DFT results

1. takedaite (Ca₃(BO₃)₂), point defect Li_Ca: r2SCAN with HSE06 band edges (remark: further charges may be stable) unpaired electrons (charge 0) 1, unpaired electrons (charge -1) 0.00
2. α-GaN, nearest-neighbor Sn_Ga–V_Ga pair: hybrid DFT (HSE06) net spin moment (charge 0) 2 μB, net spin moment (charge -1) 1 μB, net spin moment (charge -2) 0 μB
3. Sr₃Sn₂O₇ (100) in I4/mmm, tetragonal, top layer Sr₃Sn₂O₇, then Sr₃Sn₂O₇, from the bulk band edges: hybrid DFT (HSE06) ionization energy 5.62 eV
4. AlSb in F-43m, Al on Sb's site: r2SCAN+rVV10 with HSE06 band edges (remark: further charges may be stable) unpaired electrons (charge 0) 0.00, unpaired electrons (charge -1) 1, unpaired electrons (charge -2) 0.00
5. RbCdCl₃ in Pnma, orthorhombic, point defect V_Cl, site 4c at 0.33 0.25 0.5: r2SCAN+rVV10 with HSE06 band edges transition level above valence band (+1/-1) 3.67 eV, transition level below conduction band (+1/-1) 1.45 eV
6. zircon-type ZrSiO₄, nearest-neighbor V_O–Hᵢ pair: PBE0 (remark: the atom fills the vacancy) binding energy (positive if they attract) (v_O(0) + H_i(+1) → v_O–H_i(+1)) 2.01 eV
7. Sr₄CaO₅ in I4/m, tetragonal, Ca and Sr on each other's sites, charge: 0: DFT (r2SCAN) energy to exchange two nearby atoms 0.00 eV
8. CaₓSr₁₋ₓSiO₃ (x = 0.375) in P1̄, triclinic, random alloy: hybrid DFT (HSE06) calculated band gap 6.29 eV
9. alpha-AlF₃ in R3̄c, rhombohedral, point defect Cl_F: hybrid DFT (HSE06) (remark: further charges may be stable) emission width at 300 K (electron capture at charge +1) 0.86 eV
10. beta-Ga2O3 in C2/m, Al on Ga's site next to interstitial O: hybrid DFT (HSE06) (remark: the host may rearrange around Al_Ga–O_i(+2)) binding energy (positive if they attract) (Fermi level at the host's own trapped hole's level) 0.24 eV
11. InGa2As3 in Cc, O on As's site, site 4a at 0.36 0.41 0.11: hybrid DFT (HSE06) transition level above valence band (+1/-1) 0.77 eV, transition level below conduction band (+1/-1) 0.24 eV
12. Li₂HfF₆ in P3̄1m, trigonal, point defect Al_Hf: r2SCAN with HSE06 band edges (remark: further charges may be stable) unpaired electrons (charge 0) 1, unpaired electrons (charge -1) 0.00
13. Pd(S₁₋ₓSeₓ)₂ (x = 0.25) in Pbca, orthorhombic, random alloy: hybrid DFT (HSE06) gaps to the conduction edge at other points (near k = (0.29, 0.36, 0)) 1.04 eV
14. h-TiAl₂ (001), top layer 3 Al, then Ti₂Al and, on the other side, top layer Ti₂Al, then 3 Al: DFT (r2SCAN) mean surface energy 2.08 J/m², mean tensile surface stress averaged over directions 1.5 N/m
15. VMoO₅ in P4/n, tetragonal: r2SCAN+U+rVV10 energy above hull 21 meV/atom, density 4.25 g/cm³
16. 2H-MoS₂, nearest-neighbor C_S–Re_Mo pair: DFT (r2SCAN) (remark: the donor level of Re_Mo is probably too deep) binding energy (positive if they attract) (C_S(0) + Re_Mo(+1) → C_S–Re_Mo(+1)) 0.23 eV, binding energy (positive if they attract) (C_S(-1) + Re_Mo(+1) → C_S–Re_Mo(0)) 0.69 eV, binding energy (positive if they attract) (C_S(-1) + Re_Mo(0) → C_S–Re_Mo(-1)) 0.89 eV